formula	case	theory	remark	result
amorphous In-Zn oxide (In:Zn = 1:2)	Zn atom (bonded to 4 O at 1.99 to 2.10 Å), defect-free, quenched sample 4	HSE06 on r²SCAN geometries	such values missed their lab check; a learned potential made the glass	quadrupole coupling C_Q of ⁶⁷Zn 21.0 MHz
In-Ga-Zn oxide (amorphous, 5:1:6 metal atomic ratio)	Zn atom (bonded to 4 O at 1.92 to 2.09 Å), defect-free, melt-quenched sample 7	HSE06 on r²SCAN geometries	such values missed their lab check; a learned potential made the glass; the sign means little, as η is near 1	quadrupole coupling C_Q of ⁶⁷Zn -22.9 MHz
amorphous indium zinc oxide with an atomic In:Zn ratio of 1:5	Zn atom (bonded to 4 O; 2.39 Å from the defect) at two interstitial H from a split H2 (charge 0; as one H on metal and a hydroxyl; the metals nearest to either H are Zn at 1.6 Å, Zn at 2.4 Å, Zn at 2.5 Å, In at 2.6 Å and In at 2.7 Å)	DFT-r2SCAN	such values missed their lab check; a learned potential made the glass; includes a lasting rearrangement of the glass	quadrupole coupling C_Q of ⁶⁷Zn 17.2 MHz; field-gradient asymmetry η 0.47
amorphous Ga-Zn oxide (Ga:Zn = 1:5)	Zn atom (bonded to 4 O; to 5 O without the defect; 2.64 Å from the defect) at interstitial H (charge -1; as H on metal; nearest metals Zn at 1.8 Å, Zn at 1.8 Å, Zn at 2.6 Å, Zn at 2.8 Å and Zn at 2.8 Å)	DFT-r2SCAN	such values missed their lab check; a learned potential made the glass; usually not the lowest form at this charge; the sign means little, as η is near 1	quadrupole coupling C_Q of ⁶⁷Zn 28.2 MHz; field-gradient asymmetry η 0.96
In-Ga-Zn oxide (amorphous, 2:1:2 metal atomic ratio)	Zn atom (bonded to 4 O; 3.53 Å from the defect) at an O vacancy holding one H (charge -1; as H on metal; the missing O was bonded to 1 In, 1 Ga and 1 Zn; nearest metals Ga at 1.5 Å, Zn at 1.9 Å, In at 2.0 Å, Zn at 3.4 Å and Zn at 3.7 Å)	DFT-r2SCAN	such values missed their lab check; a learned potential made the glass; it may ionize in a larger cell; metals trap two of the electrons, and in HSE06 such forms are almost never as stable as charge +1	quadrupole coupling C_Q of ⁶⁷Zn 21.1 MHz; field-gradient asymmetry η 0.12
In-Ga-Zn oxide (amorphous, 2:1:1 metal atomic ratio)	Zn atom (bonded to 4 O; 2.37 Å from the defect) at interstitial H (charge -1; as a hydroxyl; nearest metals Zn at 2.4 Å, Zn at 2.4 Å, Ga at 2.8 Å, In at 2.9 Å and Ga at 3.0 Å)	LAK on r²SCAN geometries	such values missed their lab check; a learned potential made the glass; it may ionize in a larger cell; metals trap two of the electrons, and in HSE06 such forms are almost never as stable as charge +1	quadrupole coupling C_Q of ⁶⁷Zn 18.9 MHz
amorphous gallium zinc oxide with an atomic Ga:Zn ratio of 5:1	Zn atom (bonded to 4 O; 3.36 Å from the defect) at interstitial H (charge +1; as a hydroxyl; nearest metals Ga at 2.4 Å, Ga at 2.4 Å, Ga at 2.8 Å, Ga at 3.0 Å and Ga at 3.1 Å)	HSE06 on r²SCAN geometries	such values missed their lab check; a learned potential made the glass	quadrupole coupling C_Q of ⁶⁷Zn -17.1 MHz
In-Ga-Zn oxide (amorphous, 1:3:6 metal atomic ratio)	Zn atom (bonded to 4 O; 3.53 Å from the defect) at an O vacancy holding two H (charge +2; as one H on metal and a hydroxyl; the missing O was bonded to 1 Ga and 3 Zn; nearest metals Ga at 1.6 Å, Zn at 2.1 Å, Zn at 2.1 Å, Zn at 2.6 Å and In at 3.4 Å)	LAK on r²SCAN geometries	such values missed their lab check; a learned potential made the glass; the sign means little, as η is near 1	quadrupole coupling C_Q of ⁶⁷Zn 12.4 MHz
InGaZnO4 (amorphous, low density, 5.24 g/cm³)	Zn atom (bonded to 4 O; 2.74 Å from the defect) at interstitial H (charge +1; as a hydroxyl; nearest metals Zn at 2.4 Å, Zn at 2.4 Å, Zn at 2.7 Å, In at 2.8 Å and Ga at 2.9 Å)	LAK on r²SCAN geometries	such values missed their lab check; a learned potential made the glass; includes a lasting rearrangement of the glass	quadrupole coupling C_Q of ⁶⁷Zn -22.5 MHz
In-Ga-Zn oxide (amorphous, 1:1:2 metal atomic ratio)	Zn atom (bonded to 4 O; 3.62 Å from the defect) at interstitial H (charge -1; as a hydroxyl; nearest metals Zn at 2.5 Å, Zn at 2.5 Å, Zn at 2.7 Å, Ga at 2.8 Å and In at 3.1 Å)	HSE06 on r²SCAN geometries	such values missed their lab check; a learned potential made the glass; it may ionize in a larger cell; metals trap two of the electrons, and in HSE06 such forms are almost never as stable as charge +1; includes a lasting rearrangement of the glass	quadrupole coupling C_Q of ⁶⁷Zn 20.0 MHz
amorphous Ga-Zn oxide (Ga:Zn = 1:1)	Zn atom (bonded to 4 O; 3.85 Å from the defect) at an O vacancy holding two H (charge +2; as one H on metal and a hydroxyl; the missing O was bonded to 2 Ga and 1 Zn; nearest metals Ga at 1.9 Å, Ga at 1.9 Å, Ga at 3.5 Å, Zn at 3.8 Å and Ga at 3.8 Å)	LAK on r²SCAN geometries	such values missed their lab check; a learned potential made the glass; includes a lasting rearrangement of the glass	quadrupole coupling C_Q of ⁶⁷Zn 25.8 MHz
In-Ga-Zn oxide (amorphous, 2:1:3 metal atomic ratio)	Zn atom (bonded to 4 O; to 5 O without the defect; 2.94 Å from the defect) at an O vacancy holding one H (charge -1; as H on metal; the missing O was bonded to 2 In and 2 Zn; nearest metals In at 1.4 Å, In at 2.3 Å, Zn at 2.4 Å, Zn at 3.1 Å and Zn at 3.1 Å)	LAK on r²SCAN geometries	such values missed their lab check; a learned potential made the glass; it may ionize in a larger cell; metals trap two of the electrons, and in HSE06 such forms are almost never as stable as charge +1	quadrupole coupling C_Q of ⁶⁷Zn -17.1 MHz